Calculated properties

Task: estimate the PBE result for rocksalt PSc.
Answer: net moment 0.00 μB per atom

Q: What does r2SCAN+rVV10 give for Bi2GaO6Sc (space group Pm)?
A: The computed band gap is 2.73 eV.

Q: What does r2SCAN give for CuZn3Zr2 (space group P6/mmm) (remark: the magnetic order is undecided)?
A: The size of the spin polarisation at Fermi level is 15 % and the lead of parallel spins over the best other order is 1 meV per magnetic atom.

Q: What does r2SCAN give for NaS4TeTi3 (space group P2_1/m)?
A: The largest atomic moment is 0.54 μB, the magnetisation is 0.06 T, the size of the spin polarisation at Fermi level is 83 % and the lead of parallel spins over the best other order is 6 meV per magnetic atom.

Task: estimate the PBE result for Cs3O4P (space group Pmmn).
Answer: energy of formation -2.11 eV per atom
When Cs3O4P (Pnma) is measured, the formation enthalpy is -1909 kJ/mol, or -2.473 eV/atom (298 K).

Task: estimate the r2SCAN result for Mo8P5 (space group Pm).
Answer: net moment 0.00 μB per atom

Q: What does PBEsol give for GeNi2O8Zn4 (space group I4/mmm)?
A: The volume is 9.9 Å³ per atom.

Task: estimate the r2SCAN+rVV10 result for Na2LiYBi2 (space group P-4m2).
Answer: net moment 0.00 μB per atom

Task: estimate the r2SCAN result for Mg3SiSe4Br2 (space group Pnma).
Answer: volume 24.3 Å³ per atom

Task: estimate the r2SCAN result for K2LaNpO6 (space group I4/m).
Answer: net moment 0.00 μB per atom

Q: What does PBEsol+DMFT at 600 K, paramagnetic give for MnTi3N4 (space group Pm-3m) (double counting: following, kelvin: 600)?
A: The paramagnet's gap by DMFT is 0.0 eV, the paramagnet's largest lasting local moment along one axis by DMFT is 3.7 μB and the largest instantaneous local moment along one axis by DMFT is 3.95 μB.

Q: What does r2SCAN+U give for F6FeNaTl2 (space group Fm-3m)?
A: The largest atomic moment is 4.09 μB, the magnetisation is 0.00 T and the lead of parallel spins over the best other order is -1 meV per magnetic atom.